{"compound": "WTa2CN2", "space_group": "Pm", "method": "GGA-PBE", "density of states within about 0.4 eV of the Fermi level [states/eV per atom]": 0.100}
{"compound": "MoW3B8", "space_group": "P3m1", "method": "revTPSS", "density of states within about 0.4 eV of the Fermi level [states/eV per atom]": 0.269}